Computed values

crystal  symmetry  case  functional  remark  result
rutile GeO2  P42/mnm  vanadium (V, which isn't a vacancy) on Ge's site  HSE06  -  distance from the V atom to its nearest neighbour, O (charge +1) 1.83 Å; displacement of the V atom from the lattice site (charge +1) 0.00 Å; distance from the V atom to its nearest neighbour, O (charge 0) 1.90 Å; displacement of the V atom from the lattice site (charge 0) 0.00 Å; distance from the V atom to its nearest neighbour, O (charge -1) 1.96 Å; displacement of the V atom from the lattice site (charge -1) 0.00 Å
the reaction (CH3)2NNH2* → N(CH3)2* + NH2* on Ru(0001) precovered with 9.8 CO per nm²  -  1.02 nm² cell  harmonic transition-state theory on r2SCAN+rVV10//rev-vdW-DF2  the same calculation in rev-vdW-DF2 missed its lab check on clean surfaces' barriers; the layer rearranges into a higher form than its reference, and a lower one may exist; any barrier to entering the layer is left out; may be too fast, as any rise to the separated fragments isn't counted  log10 of the reaction probability per collision from the gas (300 °C, if the layer doesn't block it) -0.6
reaction of the OH⁻ anion with Sc(OH)F(H2O)–NHSc(OH)2(H2O) (model compound for ScN) that cleaves the Sc–N linkage in water  -  3 further explicit waters, etchant at 1 mol/L, hydrolysis  LC-ωPBE-D3(BJ)/SMD//B3LYP-D4  this method missed its lab check; includes the metal's uptake of water; the metal may hold too few waters; forms with a further bridge, which can be much lower, were left out  Gibbs energy of the reactant complex relative to the separated reactants (25 °C) -82.4 kJ/mol; Gibbs energy of the transition state relative to the separated reactants (Sc-N breaks and H transfer, 25 °C) -36.3 kJ/mol; Gibbs energy of the product complex relative to the separated reactants (25 °C) -139.6 kJ/mol
B-Gd co-doped wurtzite AlN with 12.5% B and 12.5% Gd on the cation sites  -  stress-free, one quasi-random Al36B6Gd6N48 cell, uniform polarization reversal through the layered hexagonal structure  r2SCAN  not checked against measurements  switching barrier 295.6 meV per formula unit; energy of the reversed state relative to the start, with the dopants left in place -22.7 meV per formula unit
gaseous BH(NMe2)2  -  name: bis(dimethylamino)borane  binary-encounter-Bethe (BEB) theory on G0W0 levels//ωB97X-D3(BJ)  not checked against measurements  total electron-impact ionization cross section at 10 eV 0.341 Å²; total electron-impact ionization cross section at 12 eV 0.940 Å²; total electron-impact ionization cross section at 15 eV 2.62 Å²; total electron-impact ionization cross section at 20 eV 6.86 Å²; total electron-impact ionization cross section at 30 eV 13.2 Å²; total electron-impact ionization cross section at 50 eV 18.3 Å²
pristine anatase TiO2(101)  -  C atom (bonded to 2 F and 2 C; one of 4 alike) of intact adsorbed octafluorocyclobutane, coverage 0.86 per nm²  HSE06 ΔSCF on r2SCAN+rVV10 geometries  its lab check passed, but had no case like this  core-level C 1s binding energy (from the vacuum level of the adsorbate-free surface, calibrated to one measured line) 296.67 eV
Ti3SiC2  P6_3/mmc, #194  Pd_i diffusion  RPBE on r2SCAN geometries  not checked against measurements  migration barrier (within the (001) plane) 0.17 eV; solution energy at the highest saddle (against bulk Pd) 0.65 eV
amorphous indium zinc oxide with an atomic In:Zn ratio of 1:2  -  Zn atom (bonded to 4 O; 2.93 Å from the defect) at interstitial H (charge -1; as H on metal; nearest metals Zn at 1.7 Å, In at 2.0 Å, Zn at 2.7 Å, In at 2.8 Å and Zn at 2.9 Å)  LAK on r2SCAN geometries  such values missed their lab check; a learned potential made the glass; usually not the lowest form at this charge; includes a lasting rearrangement of the glass  quadrupole coupling C_Q of ⁶⁷Zn -21.0 MHz
4H-SiC  -  aluminum substituting for carbon (Al_C), on the quasi-cubic site of C, net spin 2 μB at charge +3 and 1 μB at charge +2  r2SCAN  the spin is unsure; the same atoms are lower as another defect; such barriers missed their lab check, and real ones can be far lower  Marcus capture barrier (electron capture at charge +3) 2.10 eV; classical capture barrier from the configuration-coordinate curves (hole capture at charge +2) 0.00 eV; Marcus capture barrier (hole capture at charge +2) 0.00 eV
amorphous gallium zinc oxide with an atomic Ga:Zn ratio of 5:1  -  O atom (neighbours Ga at 1.83 Å (which has 4 O), Ga at 1.88 Å (5 O), Zn at 2.04 Å (5 O), Ga at 2.13 Å (5 O)), defect-free, quenched sample 6, 1 eV broadening, energy scale calibrated to ZnO's measured peak  r2SCAN with half a core hole  such values missed their lab check; a learned potential made the glass  onset of the O K-edge absorption (where the cross-section reaches 0.25 Mb) 533.23 eV; centroid of the O K-edge absorption (over 528 to 548 eV) 539.62 eV; peak energy of the O K-edge absorption (1st of 2 peaks) 535.5 eV; peak energy of the O K-edge absorption (2nd of 2 peaks) 540.9 eV
diamond cubic Si  Fd-3m  Ge on Si's site next to interstitial Cu, charge 0, spin 1/2, about C2v symmetry, nucleus: Cu with 9 Si at 2.42 to 2.76 Å and 1 Ge at 2.79 Å, part of the defect and with the most spin  HSE06  transition-metal guests' couplings missed their lab check; probably depends on the cell's size  isotropic ⁶³Cu hyperfine coupling a 1417 MHz; axial ⁶³Cu hyperfine coupling b (A∥ = a + 2b) -0.33 MHz
NbC  Fm-3m  Ta migration by the vacancy mechanism, on Nb's site, paired with a vacancy of Nb, rich limits set by the pure elements or spontaneous vacancies, ignoring other compounds  optB86b-vdW on r2SCAN geometries  the same calculation in r2SCAN missed its lab check; diffusion in real samples may be far faster  activation energy of diffusion with equilibrium vacancies (Nb-rich) 8.80 eV; activation energy of diffusion with equilibrium vacancies (C-rich) 8.67 eV
Cl-modified hydroxylated m-HfO2(-111) (2.3 terminal + 2.3 bridging OH/nm², 0.8 OH/nm² replaced by Cl)  -  recoil ejection of Hf from the surface, kick along the outward normal to the Hf atom, which has 6 Hf-O and 1 Hf-Cl bonds to the surface and lies 1.91 Å below the highest atom, 1.31 nm² cell at 0 K  r2SCAN molecular dynamics  not checked against measurements; may be off, as the trajectory didn't conserve energy well; it passes close to another atom; from the kinematics of one elastic head-on hit from behind, so not a sputtering threshold  minimum He ion energy to give the threshold recoil 270 eV; minimum Ne ion energy to give the threshold recoil 63.4 eV; minimum Ar ion energy to give the threshold recoil 38.7 eV; minimum Kr ion energy to give the threshold recoil 26.6 eV; minimum Xe ion energy to give the threshold recoil 23.7 eV; minimum electron energy to give the threshold recoil 967 keV
amorphous GeSe2  -  one CO molecule, at one cell's lowest site, centred 1.74 Å from the nearest atom of the undisturbed glass, closest contact C to Se 3.22 Å  r2SCAN+rVV10  not checked against measurements; a learned potential made the glass; counted from a lower form of the glass  solution energy (from the free gas, negative if bound) -0.29 eV; zero-point correction to the solution energy 0.03 eV
PtAl2  Fm-3m, #225  fluorite-type structure, in uniaxial strain normal to (111), lateral lattice held  r2SCAN  -  true tensile stress (at 18% tensile strain) 22.3 GPa; true tensile stress (at 21% tensile strain) 22.7 GPa; true tensile stress (at 24% tensile strain) 22.0 GPa
AlN (hexagonal, P63mc) with 2.78% Y occupancy on the Al site (1.3×10²¹ cm⁻³)  -  periodic array of neutral dopants, at the undoped r2SCAN lattice, no spin-orbit coupling  TASK on r2SCAN geometries  not checked against measurements  calculated mean energy of the impurity band in the gap (above the valence band edge) 0.11 eV; calculated bottom of the impurity band in the gap (above the valence band edge) 0.00 eV; calculated top of the impurity band in the gap (above the valence band edge) 0.16 eV; filling of the impurity band in the gap 100 %; share on Y of the impurity band in the gap 21 %; share on Y's neighbors of the impurity band in the gap 44 %
non-polar orthorhombic (Pbcn) HfO2 with La on 12.5% of the cation sites and compensating vacancies on 3.12% of the O sites, with the dopants clustered on neighbouring sites  -  stress-free, Hf28La4O62 cell  HSE06 on r2SCAN+rVV10 geometries  not checked against measurements  calculated band gap (counting any defect levels) 4.96 eV
in-plane H diffusion in the Σ5 (310)/[001] symmetric tilt GB of BCC W  -  -  r2SCAN  this method missed its lab check  activation energy including any defect formation (along [001]) 0.36 eV; activation energy including any defect formation (along [1-30]) 0.65 eV; activation energy in the easiest direction minus the bulk's 0.15 eV; activation energy in the easiest direction minus the bulk's, plus the segregation energy -0.89 eV
Ni_Ti defect at a depth of 4.6 Å in Si/Ti-terminated C54-TiSi2(131)  -  axes a < b < c  BEEF-vdW on rescaled rev-vdW-DF2 geometries  the same calculation in rev-vdW-DF2 missed its lab check on pure metals  substitution energy (Ni taken from ferromagnetic solid Ni, Ti returned to solid Ti) 1.69 eV
monoclinic ZrO2  -  cadmium substituting for zirconium (Cd_Zr), net spin 2 μB at charge +2 and 1 μB at charge +1  DD-r2SCAN  the same atoms are lower as another defect; the host also self-traps holes; from an extrapolated curve; such barriers missed their lab check, and real ones can be far lower  classical capture barrier from the configuration-coordinate curves (hole capture at charge +1) 0.03 eV; Marcus capture barrier (hole capture at charge +1) 0.04 eV
diamond-cubic Ge  Fd-3m  Bi on Ge's site next to C on Ge's site, in its lowest form at each charge  HSE06  -  lowest principal value of the elastic dipole (positive if it expands the crystal) (charge -1, Fermi level at the valence band top) -7.3 eV; middle principal value of the elastic dipole (positive if it expands the crystal) (charge -1, Fermi level at the valence band top) -7.3 eV; highest principal value of the elastic dipole (positive if it expands the crystal) (charge -1, Fermi level at the valence band top) 7.7 eV
As-doped CdTe (F-43m, 2.3×10²⁰ cm⁻³, 1.56% of Te sites substituted)  -  periodic array of neutral dopants, at the undoped r2SCAN+rVV10 lattice, no spin-orbit coupling  r2SCAN  not checked against measurements  shift on doping of the lowest level into which the valence band edge splits -0.255 eV; spectral weight of the lowest level into which the valence band edge splits 8 %; shift on doping of the second-lowest level into which the valence band edge splits 0.053 eV; spectral weight of the second-lowest level into which the valence band edge splits 91 %
*CH3CH(CH3)CH(CH3)CH3 → *CH3CH(CH3)C(CH3)CH3 + *H on the Al/Ru-terminated RuAl(110) facet  -  -  rev-vdW-DF2  not checked against measurements  reaction energy (each species adsorbed separately) 0.24 eV
amorphous 5:1:6 indium-gallium-zinc oxide  -  O atom (bonded to 4 In; 3.55 Å from the defect) at interstitial H (charge +1; as a hydroxyl; nearest metals Ga at 2.4 Å, In at 2.6 Å, Zn at 2.9 Å, In at 3.1 Å and In at 3.2 Å)  HSE06 on r2SCAN geometries  such values missed their lab check; a learned potential made the glass  quadrupole coupling C_Q of ¹⁷O 3.23 MHz
the reaction HCHO* → CH2* + O* on Rh(111) precovered with 3.0 PF3 per nm²  -  1.01 nm² cell  harmonic transition-state theory on RPBE//rev-vdW-DF2  any barrier to entering the layer is left out  log10 of the reaction probability per collision from the gas (300 °C, if the layer doesn't block it) -11.6
Cl on Co sites at the coincidence-matched Ti(0001)/B20 CoSi(001) interface  -  one solute atom per 1.15 nm², matched at 6:15 surface cells, rotated by 0°, Ti strained by 3.4% and -0.5%  RPBE  not checked against measurements; an idealized interface, with no sites tried inside the Ti; the partner has distorted; a lower, rearranged form isn't counted; the interface was relaxed in a higher electronic state; the solute relaxes over 1 Å off that site  segregation energy from a substitutional site in bulk CoSi (negative if bound) (most stable site) -5.15 eV
N vacancy close to the GaN(1-100)/SiO2 interface  -  1.7 Å into the GaN from interface 1, at a site bonded to 4 Ga, Fermi level at the VBM of GaN, against N2 molecules  HSE06  one site in one model; includes a wider rearrangement of the stack; not checked against measurements  formation energy (charge +3) -0.63 eV; formation energy (charge -1) 6.55 eV
amorphous InGaZnO4 with a surface OH density of 6.9 nm⁻²  -  band of the umbrella of CH3 bonded to Al (one mode per cell) at the reacting site before the step O-AlMe(OiPr)* + H2O → O-Al(OH)(OiPr)* + CH4 (earlier: AlMe2(OiPr) monomer binds at O-H and loses Me as CH4), 1.2 nm² cell  rev-vdW-DF2  not checked against measurements; one small patch, and a learned potential made the glass  infrared intensity (per cell, field normal to the surface) 12 km/mol
interstitial H near the interface of amorphous La2O3 on amorphous HfO2  -  3.8 Å into the amorphous HfO2 from interface 1, bonded to 1 O at charge +1, bonded to 2 Hf + 2 La at charge -1  HSE06  one site in one model; its depth differs with its charge  net spin moment (charge state -1) 0.00 μB; length of the H atom's shortest bond, to Hf (charge state -1) 2.148 Å; intrinsic atomic orbital (IAO) charge of the H atom (charge state -1) -0.22 e
Ba_Pb at the 90° head-to-tail (101) DW in tetragonal PbTiO3  -  charge 0, defect at (0, 0, 0) of the non-polar parent's cell, one defect per 89 Å² of wall  HSE06 on r2SCAN+rVV10 geometries  not checked against measurements  binding energy to the wall (positive if they attract) 0.074 eV; size of its energy difference between the two domains 0.002 eV
reaction Mo(PhEt)2* → Mo(PhEt)* + PhEt* on Mo(110) precovered with 9.1 NH per nm²  -  1.75 nm² cell, PhEt: ethylbenzene  harmonic transition-state theory on rev-vdW-DF2  this method missed its lab check on clean surfaces' barriers; the layer has a lower arrangement that the search missed; the path may rise further; only an estimate, as no saddle converged; may be too fast, as any rise to the separated fragments isn't counted  log10 of the reaction probability per collision from the gas (300 °C, if the layer doesn't block it) -10.7
bare β-Si3N4(0001)  -  C atom (in C5MoO5; bonded to O and Mo, and to N of the surface; C-O 1.35 Å, C-Mo 2.46 Å, C-surface N 1.33 Å) of reacted Mo(CO)6 (split into C5MoO5 (on N and Si) and CO (on N and Si)), coverage 0.67 per nm²  r2SCAN ΔSCF on r2SCAN+rVV10 geometries  its lab check passed, but had no case like this; the surface is metastable, as it has a lower form; other products may be lower; less sure, as electrons probably drifted into a level that the hole pulls down  core-level C 1s binding energy (from the vacuum level of the adsorbate-free surface, calibrated to one measured line) 292.38 eV